DFT results

formula, system, functional, result
"hexagonal Al₀.₆₇Sc₀.₃₃N (layered, basal planes fixed flat) with site occupancies of 4.17% Si (cation) and 4.17% C (anion)", "stress-free, one quasi-random Al30Sc16Si2C2N46 cell", r2SCAN+rVV10, effective coordination number of N 4.4; mean bond length around N 2.004 Å; effective coordination number of C 4.7; mean bond length around C 2.012 Å
"layered hexagonal GaN alloyed with Ca and Si (8.33% and 8.33% of the cation sublattice, respectively), flat layers imposed", "clamped to the wurtzite phase's (0001) plane at -2% biaxial strain, one quasi-random Ga40Ca4Si4N48 cell", r2SCAN+rVV10, effective coordination number of N 3.0; mean bond length around N 1.843 Å
zinc blende AlN with Mg on 16.7% of the cation sites and Sn on 16.7% of the cation sites, "stress-free, one quasi-random Al32Mg8Sn8N48 cell", r2SCAN+rVV10, effective coordination number of N 3.8; mean bond length around N 1.940 Å
layered hexagonal (held flat) Al0.75Sc0.25N with Si on 6.25% of the cation sites and compensating vacancies on 2.08% of the cation sites, "clamped to the wurtzite phase's (0001) plane at +2% biaxial strain, one quasi-random Al32Sc12Si3N48 cell", r2SCAN+rVV10, effective coordination number of N 3.8; mean bond length around N 1.915 Å